Calculated properties

Q: What does transition-state theory on optB88-vdW//r2SCAN+rVV10 give for the reaction O-[C5H13O2Si]* + MoO2Cl2 → O-MoOCl2(O[C5H13O2Si])* at a full inhibitor layer of trimethoxy(propyl)silane (bound by Si(nPr)(OMe)3 + H* → SiC5H13O2* + CH4O; 2.8 per nm²) on amorphous SiO2 with 4.1 OH per nm² (1.45 nm² cell, gas at 10 Pa) (remark: not checked against measurements; one patch of a glass that a learned potential made; the slab has a lower form; with estimated vibrations)?
A: The lg(k/s⁻¹) for the reaction starting from the adsorbed state, 400 °C is 2.5.